First-principles data

We ran HSE on PbSnO2 in Pmma and found that its calculated band gap E_g is 0.89 eV.